Calculated properties

atomic N adlayer on Si-terminated CoSi2(111), supercell area of 1.12 nm² by r²SCAN+rVV10//rev-vdW-DF2 (remark: not checked against measurements; the surface itself rearranges; may be too high, as it was run without spin; may be far too high, as forms that rebuild the surface were set aside) => average formation energy per adsorbate with respect to N2 gas, 13.5 adsorbates/nm² -0.40 eV
atomic C adlayer on Al-terminated NiAl(100), supercell area of 1.0 nm² by r²SCAN+rVV10//rev-vdW-DF2 (remark: not checked against measurements; the surface itself rearranges) => E_f per adsorbate at 9.0 nm⁻² (average, referenced to CH4(g) and H2(g)) 1.82 eV
N/Ti-terminated TiN(100) with an adlayer of O atoms, supercell area of 1.07 nm² by r²SCAN+rVV10//rev-vdW-DF2 (remark: not checked against measurements; may be far too high, as forms that rebuild the surface were set aside) => average formation energy per adsorbate with respect to O2 gas, 7.5 adsorbates/nm² -2.52 eV
atomic aluminum adsorbed as a layer on Mo(111), supercell area of 1.2 nm² by RPBE//rev-vdW-DF2 (remark: not checked against measurements) => average formation energy per adsorbate with respect to solid Al, 0.8 adsorbates/nm² -1.27 eV, average formation energy per adsorbate with respect to solid Al, 5.8 adsorbates/nm² -1.22 eV, average formation energy per adsorbate with respect to solid Al, 6.7 adsorbates/nm² -1.20 eV, average formation energy per adsorbate with respect to solid Al, 8.3 adsorbates/nm² -1.11 eV, average formation energy per adsorbate with respect to solid Al, 11.6 adsorbates/nm² -0.94 eV, average formation energy per adsorbate with respect to solid Al, 14.1 adsorbates/nm² -0.86 eV
CN adlayer on the Si-terminated MoSi2(112) surface (tetragonal phase), supercell area of 1.24 nm² by rev-vdW-DF2 (remark: not checked against measurements) => adlayer formation energy per adsorbate at 0.8 nm⁻², from CH4(g), NH3(g) and H2(g) 2.32 eV, adlayer formation energy per adsorbate at 3.2 nm⁻², from CH4(g), NH3(g) and H2(g) 2.50 eV, adlayer formation energy per adsorbate at 4.8 nm⁻², from CH4(g), NH3(g) and H2(g) 2.56 eV
an adlayer of NH2 on Al-terminated Al3Ti(110), 1.4 nm² cell by r²SCAN+rVV10//rev-vdW-DF2 (remark: not checked against measurements) => E_f per adsorbate at 0.7 nm⁻² (average, referenced to NH3(g) and H2(g)) -1.14 eV, E_f per adsorbate at 2.9 nm⁻² (average, referenced to NH3(g) and H2(g)) -1.09 eV, E_f per adsorbate at 4.3 nm⁻² (average, referenced to NH3(g) and H2(g)) -0.97 eV, E_f per adsorbate at 5.7 nm⁻² (average, referenced to NH3(g) and H2(g)) -0.89 eV
adlayer of atomic Pt on Si-terminated PtSi(011) (axes b < a < c), supercell area of 1.58 nm² by rev-vdW-DF2 (remark: not checked against measurements; the surface itself rearranges; lies above a mixture of thinner and denser layers in rev-vdW-DF2; may be far too high, as forms that rebuild the surface were set aside) => average formation energy per adsorbate with respect to solid Pt, 7.6 adsorbates/nm² 0.07 eV, average formation energy per adsorbate with respect to solid Pt, 10.1 adsorbates/nm² 0.00 eV
Al/Ir-terminated IrAl(110) with an adlayer of C atoms, supercell area of 1.02 nm² by r²SCAN+rVV10//rev-vdW-DF2 (remark: not checked against measurements; the surface itself rearranges; at best metastable in rev-vdW-DF2) => E_f per adsorbate at 7.8 nm⁻² (average, referenced to CH4(g) and H2(g)) 3.21 eV
atomic H adlayer on Si-terminated Mo3Si(110), supercell area of 1.35 nm² by rev-vdW-DF2 (remark: not checked against measurements; at best metastable in rev-vdW-DF2) => average formation energy per adsorbate with respect to H2 gas, 20.7 adsorbates/nm² -0.11 eV
adlayer of TiCp on Si/Ti-terminated C54-TiSi2(131) (axes a < b < c), supercell area of 1.11 nm² by r²SCAN+rVV10//rev-vdW-DF2 (remark: not checked against measurements) => average formation energy per adsorbate at a coverage of 0.9 nm⁻², relative to bulk Ti and gas-phase CH4 and H2 3.88 eV, average formation energy per adsorbate at a coverage of 1.8 nm⁻², relative to bulk Ti and gas-phase CH4 and H2 3.89 eV
Hf/N-terminated HfN(100) with an adlayer of F atoms, supercell area of 1.03 nm² by optB88-vdW//rev-vdW-DF2 (remark: not checked against measurements; the program warned about an electronic state) => average formation energy per adsorbate with respect to F2 gas, 1.0 adsorbates/nm² -5.27 eV, average formation energy per adsorbate with respect to F2 gas, 3.9 adsorbates/nm² -5.23 eV, average formation energy per adsorbate with respect to F2 gas, 5.8 adsorbates/nm² -5.14 eV, average formation energy per adsorbate with respect to F2 gas, 7.8 adsorbates/nm² -5.06 eV, average formation energy per adsorbate with respect to F2 gas, 9.7 adsorbates/nm² -5.00 eV, average formation energy per adsorbate with respect to F2 gas, 11.7 adsorbates/nm² -4.83 eV
OH adsorbed on Co/Si-terminated CoSi(100), supercell area of 1.17 nm² by RPBE//rev-vdW-DF2 (remark: not checked against measurements; the surface itself rearranges; at best metastable in rev-vdW-DF2) => E_f per adsorbate at 11.9 nm⁻² (average, referenced to H2O(g) and H2(g)) -0.12 eV, E_f per adsorbate at 15.4 nm⁻² (average, referenced to H2O(g) and H2(g)) 0.23 eV